First-principles data

Q: What does RPBE give for a Ru-on-Ti substitution (RuTi) in C54 titanium disilicide (Fddd, no. 70) (remark: not checked against measurements)?
A: The lowest eigenvalue of the elastic dipole tensor (positive for lattice expansion) is -5.8 eV, the intermediate principal elastic dipole component (sign convention: positive = expansive) is -5.0 eV and the elastic dipole tensor, max. principal value (> 0 for expansion) is -3.8 eV.

Q: What does RPBE give for regular network Zn-O bond near the interface of a-InGaZnO4 with an a-SiO2 overlayer (0.6 Å into the amorphous SiO2 from interface 1, total charge 0, reaction: among the atoms of Zn-O + NH3, a step that breaks In-O, In-O, Zn-O, Zn-O, Zn-O, Si-N and N-H and forms In-O, Zn-N, Zn-O, Zn-N and O-H) (remark: one path at one site in one model; may include a change elsewhere in the stack; not checked against measurements)?
A: The reaction energy, ΔE is 2.72 eV.

Task: estimate the RPBE//rev-vdW-DF2 result for detachment of (CH3)3CN from the Mo adatom of Mo((CH3)3CN)* on Mo(110), with (CH3)3CN remaining on the surface (remark: this method puts whole depositions too far uphill; a bond is so stretched that an adsorbate may be little more than its pieces; a ligand is bound by another atom than usual).
Answer: reaction energy relative to isolated adsorbed species, without coadsorbate interactions -0.23 eV

Q: What does DFT-r2SCAN give for a Zn atom (bonded to 5 O; 3.81 Å from the defect) at an O vacancy holding one H (charge +1; as H on metal; the missing O was bonded to 2 In and 2 Ga; nearest metals Ga at 1.8 Å, In at 2.1 Å, Ga at 2.3 Å, In at 2.5 Å and In at 3.6 Å) in amorphous InGaZnO4 generated with a cooling rate of 270 K/ps (remark: not checked against measurements; a learned potential made the glass; without the cell's charged background, about 0.2 eV higher per unit of positive charge; with the core hole its sign may differ)?
A: The Zn 1s BE shift (initial state only) vs. mean Zn BE of the defect-free film is 0.20 eV and the initial-state contribution to the Zn 1s binding energy shift, referenced to the same atom with no defect present is 0.31 eV.

Task: estimate the PBEsol ΔSCF on r²SCAN geometries result for a B-on-Al substitution neighboring a missing Al atom (BAl–VAl) in wurtzite aluminum nitride (P63mc, no. 186) (charge -3, atom: N with 1 B at 1.50 Å and 2 Al at 1.84 to 1.85 Å, 1.5 Å from the defect) (remark: such values missed their lab check).
Answer: N 1s BE shift vs. pristine crystal -2.41 eV

Q: What does r²SCAN+rVV10 give for a surface Al atom (bonded to 4 O, and to F of the adsorbate; 3.0 Å below the adsorbate-free surface's top heavy atom) beside reacted HF (split into F (on Al) and H (on O)) on Al2O3 (amorphous, 7.2 surface F per nm²) (coverage 0.90 per nm²) (remark: one small patch, and a learned potential made the glass; the surface is metastable, as it has a lower form; other products may be lower)?
A: The shortest Al-O bond distance is 1.76 angstrom, the largest bonded Al–O distance is 1.87 angstrom and the interatomic distance of the Al-F bond (substrate to adsorbate) is 2.13 angstrom.

Task: estimate the CCSD(T) with measured sublimation enthalpies result for the reaction Ru(cod)(CO)3(g) + 19 O3(g) → Ru(s) + 11 CO2(g) + 6 H2(g) + 19 O2(g) (cod: 1,5-cyclooctadiene).
Answer: enthalpy change of the reaction at 298 K -69.15 eV

Task: estimate the DFT-r2SCAN result for a Zn atom (neighbours O at 1.85, 1.88 and 1.92 Å; nearest metal Zn at 2.89 Å; 4.51 Å from the defect) at an O vacancy (charge +1; the missing O was bonded to 2 Ga and 1 Zn; nearest metals Ga at 1.7 Å, Ga at 1.7 Å, Zn at 2.0 Å, Zn at 3.1 Å and Zn at 3.5 Å) in In-Ga-Zn oxide (amorphous, 1:3:6 metal atomic ratio) (remark: a learned potential made the glass; this form is never the stable one in HSE06).
Answer: integrated s spin density within the atom's PAW sphere 0.004 electrons, n_p↑ − n_p↓ within the atomic PAW sphere 0.003 electrons and net spin of d character in the atom's projector augmented-wave sphere 0.001 electrons

Task: estimate the ωB97M-V//r²SCAN+rVV10 result for the reaction Ru(tmm)(CO)3 → Ru(tmm)(CO)2* + CO (Ru(tmm)(CO)3 = tricarbonyl(trimethylenemethane)ruthenium) at a full inhibitor layer of bis(dimethylamino)dimethylsilane (bound by SiMe2(NMe2)2 + H* → SiC4H12N* + C2H7N; 0.7 per nm²) on SiOCH, modeled as methylated amorphous SiO2 with 2.8 Si-CH3 and 1.4 OH per nm² (1.45 nm² cell) (remark: not checked against measurements; one patch of a glass that a learned potential made; the slab may have a lower form).
Answer: ΔE, separated reactants → separated products 0.96 eV

Q: What does HSE06 on r²SCAN geometries give for interstitial Ni at the Si core of the basal 90° Shockley partial in SiC (P63mc) (4H polytype, Burgers vector 1/3⟨1-100⟩, line along ⟨11-20⟩, glide plane (0001), core structure: glide set, with the double-period reconstruction, one defect per 12.3 Å of line) (remark: the same calculation in r2SCAN missed its lab check in Si)?
A: The defect–dislocation binding energy at E_F = E_V + 0.6 eV, positive for attraction is 2.45 eV and the defect–dislocation binding energy at E_F = E_V + 2.91 eV, positive for attraction is 1.91 eV.

Task: estimate the HSE06 ΔSCF on r²SCAN geometries result for a hydroxyl's O at interstitial H (charge +1) in amorphous Ga-Zn oxide (Ga:Zn = 5:1) (remark: a learned potential made the glass; some sites include a lasting rearrangement of the glass).
Answer: 1-sigma scatter of the oxygen 1s core-electron binding energy shift (ΔCEBE) across 8 sites 0.32 eV

Q: What does ωB97X-D3(BJ) give for Co(CH2CHCH2)(CO)3 + SiH2Cl2 → CoH(CO)3 + SiHCl2CH2CHCH2 (gas-phase ligand exchange)?
A: The bond length r(Co–C) (reactant 1, reacting bond) is 1.99 angstrom, the MBO of the reacting Co–C bond in reactant 1 is 1.93, the net charge on the Co atom in reactant 1 by Hirshfeld partitioning is -0.02 e, the r(Si-H) for the reacting bond of reactant 2 is 1.47 angstrom, the Mayer bond index for the Si-H bond that reacts in the second reactant is 0.94 and the q_Hirshfeld(Si) in reactant 2 is 0.35 e.

Task: estimate the DD-r²SCAN result for interstitial H in diamond-cubic Ge (Fd-3m) (net spin 1 μB at charge 0 and 0 μB at charge -1, in a metastable form at charge 0) (remark: one charge is never the lowest (negative U); such values missed their lab check).
Answer: classical (Franck-Condon) emission energy for radiative electron capture at charge 0 0.52 eV and vertical photoionisation energy for hole release from charge state 0 0.19 eV

Task: estimate the rev-vdW-DF2 result for solid Al(C7H13N)Cl2H (C7H13N has SMILES C1CN2CCC1CC2) (molecular crystal, space group P21/c, hypothetical packing copied from the Ga analogue) (remark: this method missed its lab check on differences between like compounds; melting and decomposition are ignored; this method overstates metal-organics' vapor pressures, on average over tenfold; this functional's sublimation energies depend on the pseudopotentials).
Answer: log10(p_vap/Pa) at 25 °C -3.6, log10(p_vap/Pa) at 100 °C 0.1, log10(p_vap/Pa) at 150 °C 1.9, log10(p_vap/Pa) at 200 °C 3.2 and solid–vapour equilibrium temperature at 1 Torr 431 K

Task: estimate the HSE06 + Boltzmann transport with a constant mean free path result for Ni3Sn (Pmmn, no. 59) (r2SCAN structure, axes a < c < b) (remark: not checked against measurements).
Answer: three-axis average of the transverse orbital MR at a field-mean free path product of 100 T nm 1.3 %, three-axis average of the transverse orbital MR at a field-mean free path product of 1000 T nm 31 %, longitudinal orbital MR ratio [ρ(B) − ρ(0)]/ρ(0) at Bℓ = 100 T nm, three-axis mean 0.99 % and longitudinal orbital MR ratio [ρ(B) − ρ(0)]/ρ(0) at Bℓ = 1000 T nm, three-axis mean 20 %

Task: estimate the optB88-vdW//rev-vdW-DF2 result for MoI2 surface species on a Mo3Si(110) slab with silicon termination (remark: the same calculation in rev-vdW-DF2 missed its lab check).
Answer: reaction energy of formation from solid molybdenum, gaseous HI and gaseous H2 -2.96 eV